When PdCoO2 on diamond(001) is calculated with r2SCAN meta-GGA, the specific interfacial energy is 2.27 J m-2.
We ran r2SCAN+rVV10 with HSE06 band edges on a tetragonal PbTiO₃(100)/cubic CsPbBr₃(110) stack and found that its ΔE_v (PbTiO₃ relative to CsPbBr₃) is -1.23 eV.
We ran r2SCAN meta-GGA on the ScPd₂Ga/Ge(111) interface and found that its specific interfacial energy is 0.18 J m-2.
We ran r2SCAN+rVV10 with HSE06 band edges on ML InSe supported on Ag(110) (remark: this method failed a lab check: a barrier's change between two contacts, against spectra) and found that its Schottky barrier to the conduction band is 0.104 eV and its Schottky barrier to the valence band is 2.308 eV.